DFT results

| compound | space group | functional | result |
|---|---|---|---|
| RbTlPbF6 | P312 | r2SCAN | mean Bader charge (Rb) 0.93 e; mean Bader charge (Tl) 1.92 e; mean Bader charge (Pb) 1.62 e; mean Bader charge (F) -0.74 e |
| monoclinic V(PO4)Cl | C2/c | r2SCAN+U | volume 14 Å³ per atom |
| monoclinic Ni8Al2Sn | C2/m | r2SCAN | plasma frequency 4.04 eV; rms Fermi velocity 3.11 ×10⁵ m/s; resistivity times mean free path 10.3 ×10⁻¹⁶ Ω m²; lowest plasma frequency 3.82 eV; highest plasma frequency 4.30 eV; resistivity times mean free path along best axis 9.33 ×10⁻¹⁶ Ω m² |
| trigonal Li2SnI6 | P-31m | r2SCAN+rVV10 shifted to the HSE06 gap | refractive index at long wavelengths 2.30; electronic permittivity 5.28; refractive index at 589 nm 2.56; birefringence at long wavelengths 0.092; birefringence at 589 nm 0.344; onset of direct absorption at 1 per μm 1.57 eV |
| tetragonal MoFe2Ni | P4/mmm | r2SCAN | shear modulus 83.6 GPa; Young's modulus 220 GPa; Poisson ratio 0.32; density 9.25 g/cm³; hydrostatic bulk modulus 196 GPa; universal anisotropy index 5.6 |
| monoclinic SrBeF4 | P21/c | r2SCAN | nearest neighbours (Be–F) 1.53 Å; nearest neighbours (Sr–F) 2.45 Å |
| cubic La3FeSn | Pm-3m | r2SCAN | interband ε2 (0.5 eV) 42; interband ε2 (0.75 eV) 26; interband ε2 (1 eV) 22; interband ε2 (1.25 eV) 23; interband ε2 (1.5 eV) 24; interband ε2 (2 eV) 21 |
| triclinic C14H10N4 | P-1 | r2SCAN+rVV10 | elastic constant (C45) 1.7 GPa; elastic constant (C46) 0.4 GPa; elastic constant (C56) -2.8 GPa |
| monoclinic CeAc2UN4 | P2/m | r2SCAN | net magnetic moment 0.0 μB per atom |
| monoclinic NiAuBi3 | P21/m | r2SCAN+rVV10 | nearest neighbours (Ni–Ni) 2.58 Å; nearest neighbours (Ni–Bi) 2.72 Å; nearest neighbours (Au–Bi) 2.91 Å |
| Y3Mg3Ag2Ga | P-62m | r2SCAN | bulk modulus 62 GPa |
| orthorhombic TlBaTaS4 | Pnma | r2SCAN+rVV10 | mean Bader charge (Tl) 0.67 e; mean Bader charge (Ba) 1.54 e; mean Bader charge (Ta) 2.05 e; mean Bader charge (S) -1.07 e |